crystal, case, functional, remark, "estimated outward translational kinetic energy of emitted HfCl2O far from the surface, given a recoil of 22.87 eV [eV]"
"monoclinic HfO2(-111) after chlorination, with terminal and bridging Cl densities of 2.3 and 6.9 per nm²", "recoil ejection of HfCl from the surface, kick along the outward normal to the group HfCl as a whole with ligands that it shared with its neighbours, which has 4 Hf-O, 2 Hf-Cl and 2 Cl-Hf bonds to the surface and whose Hf lies 2.16 Å below the highest atom, 1.31 nm² cell at 0 K", r2SCAN molecular dynamics, "not checked against measurements; may be off, as the trajectory didn't conserve energy well", 1.24